At the PBEsol level, Mg3Rh2Cu [Cmmm] shows an energy of formation of -0.34 eV/atom.
At the PBEsol level, Ag₆Al [C2/m] shows a volume of 16.4 Å³/atom.